First-principles data

Sc5Ni2Sn (Fmmm), Pd substituting for Ni, 1 in 8 by BLYP (remark: doubtful: it includes the strain energy of another functional's geometry) => substitution energy E_sub -0.74 eV
MgHgZnSe3 (P3m1), In substituting for Hg, 1 in 4 by PET-OMat-S+D3(BJ) (machine-learned potential) => substitution energy E_sub -0.40 eV
HfTa3C2As2 (P3m1), Pb substituting for As (next to 3 Hf and 3 Ta), 1 in 8 by r2SCAN => substitution energy E_sub 2.82 eV
trigonal Ti₃S₄Se₂ (No. 156), As incorporated on the Se sublattice (site 2 of 2), on 1 of 8 sublattice sites by HSE06+D3(BJ) => substitution energy E_sub 1.79 eV
tetradymite-type Bi₂Se₂Te, Ta incorporated on the Bi sublattice, on 1 of 14 sublattice sites by optB86b-vdW (remark: doubtful: it includes the strain energy of another functional's geometry) => substitution energy E_sub 0.76 eV
α-WO₃ (No. 130), Hf incorporated on the W sublattice, on 1 of 8 sublattice sites by LDA (remark: doubtful: it includes the strain energy of another functional's geometry) => substitution energy E_sub 0.29 eV
orthorhombic CuAuMgO₄ (No. 74), Ca incorporated on the Mg sublattice, on 1 of 4 sublattice sites by r²SCAN+D3(BJ)-ATM+SOC (remark: doubtful: it includes the strain energy of another functional's geometry) => substitution energy E_sub -0.80 eV
rhombohedral SnPbSeTe (No. 166), P incorporated on the Te sublattice (next to 6 Sn), on 1 of 8 sublattice sites by PET-OMAD-S (machine-learned potential) => substitution energy E_sub 0.90 eV
rhombohedral Ga₂CuPt₄La (No. 166), Si incorporated on the Ga sublattice, on 1 of 8 sublattice sites by PBEsol => substitution energy E_sub -0.30 eV
monoclinic FeU₂S₅ (No. 15), As incorporated on the S sublattice (3-fold site), on 1 of 20 sublattice sites by PBEsol => substitution energy E_sub 1.47 eV
TiO₂-II (No. 60), Ce incorporated on the Ti sublattice, on 1 of 8 sublattice sites by SevenNet-l3i5 (machine-learned potential) => substitution energy E_sub -0.31 eV
orthorhombic SiSe₂, Ru incorporated on the Si sublattice, on 1 of 12 sublattice sites by SevenNet-l3i5 (machine-learned potential) (remark: doubtful: it includes the strain energy of another functional's geometry) => substitution energy E_sub 1.62 eV